Al3As2Sb (P3m1), external pressure of 2 GPa by r2SCAN meta-GGA => calculated smallest direct gap 0.848 eV
LiAgGa2Te4 (I-42m) by HSE06 hybrid DFT => calculated smallest direct gap 1.087 eV
MgAu2SiSe4 (I-42m) by HSE06 hybrid DFT => calculated smallest direct gap 0.811 eV
Rb2TlInBr4 (P2/m), in the K2TlInBr4 lattice by HSE06 hybrid DFT => calculated smallest direct gap 3.464 eV